compound	functional	remark	result
wurtzite-derived Zn2PN3(100) on top of orthorhombic AlGaN2(100) [wurtzite (11-20)]	r2SCAN+rVV10	-	work of separation W_sep 4.05 J/m^2; minimum interfacial distance 1.94 angstrom; interface dipole potential -0.62 eV
tetragonal BaSe3(001) on top of pyrochlore-type La2Zr2O7(110)	r2SCAN+rVV10	-	work of separation W_sep 0.35 J/m^2; minimum interfacial distance 2.45 angstrom; interface dipole potential 0.99 eV
cubic GaSb(111)A on top of rhombohedral MgTiO3(0001)	r2SCAN+rVV10	-	work of separation W_sep 0.84 J/m^2; minimum interfacial distance 2.08 angstrom; interface dipole potential 1.35 eV
P213 FeSi(110) on Fm-3m Mg2Ge(110)	r2SCAN+rVV10	-	work of separation W_sep 2.61 J/m^2; minimum interfacial distance 2.48 angstrom; interface dipole potential 1.64 eV
Pm-3m SrMg(100) on I-42m Cu2CdGeSe4(001)	r2SCAN+rVV10	this method failed a lab check: work of separation	work of separation W_sep 2.67 J/m^2
delafossite PtCoO2(0001) on top of tetragonal TaO2(100)	r2SCAN+rVV10	-	work of separation W_sep 3.86 J/m^2; minimum interfacial distance 2.04 angstrom; contact potential difference Φ(PtCoO2) − Φ(TaO2) 0.80 eV
Nb(110)/CuAlO2(01−12) (delafossite structure)	r2SCAN+rVV10	this method failed its lab check	work of separation W_sep 2.11 J/m^2; adhesion energy Wad (capped at twice the metal's surface energy) 2.11 J/m^2; Young's contact angle 98 degrees
cubic CdTe(110) on top of hexagonal BN(0001)	r2SCAN+rVV10	-	work of separation W_sep 0.20 J/m^2; minimum interfacial distance 3.52 angstrom; interface dipole potential 0.19 eV